Simulation summary

* clean germanium (100) surface with buckled dimers in a p(2×2) arrangement, etch step CH2F2(g) → CH2F (on 1 Ge) + F (on 1 Ge) (CH2F2 breaking its C-F bond), simulation box with 1.28 nm² in-plane area: transition-state theory on r²SCAN+rVV10 (remark: not checked against measurements) log10 reaction rate (s⁻¹ per free site, from gas, 1 Torr, 25 °C) -4.2, log10 reaction rate (s⁻¹ per free site, from gas, 1 Torr, 250 °C) -1.5, log10 reaction rate (s⁻¹ per free site, from gas, 1 Torr, 600 °C) 0.2, log₁₀ of the surface reaction rate constant k (s⁻¹) from the adsorbed state at 25 °C 1.2, log₁₀ of the surface reaction rate constant k (s⁻¹) from the adsorbed state at 250 °C 5.9, log₁₀ of the surface reaction rate constant k (s⁻¹) from the adsorbed state at 600 °C 8.4